Within r2SCAN, W2CuSrO8 (space group #2) is found to have a lattice parameter along the a axis of 4.851 Å, a cell parameter along the b axis of 5.907 Å and a unit-cell parameter c of 6.540 Å.
GaZn2Ca3 (space group #123) was studied in N12, where its electronic density of states near the Fermi level (within about 0.2 eV) equals 0.544 states/eV per atom.
Within HSE06, a neutral Se vacancy (site 2 of 4) in Ge6SSe4Te (space group P1) (24-atom cell) is found to have a calculated largest gap near E_F of 0.230 eV and a calculated HOMO-LUMO energy gap ΔE_HL of 0.000 eV.
Within Stillinger-Weber (force field), Zn3CdSe3Te (space group #160) is found to have a K_0 of 65 GPa.
Ru substituting for Ge in Fe2CoGe (space group F-43m) (1 in 8) was studied in MACE-MPA-0 (machine-learned potential), where its substitution energy E_sub equals 1.27 eV.
a (11-20)-oriented BiKSeTe surface (space group #160) (10.9 Å film) was studied in r2SCAN+D4, where its VBM depth below vacuum equals 4.55 eV.
Within HSE06, a nanosheet of SnGeS2Se2 (space group #11) (2 layers) is found to have a calculated direct gap E_g,dir of 1.162 eV and a hole effective mass (harmonic mean over directions) of 0.439 m0.
Substitutional vanadium on the uranium site in cubic double perovskite ZnUBa2O6 (1 in 4) was studied in r2SCAN, where its substitution energy E_sub equals 5.36 eV.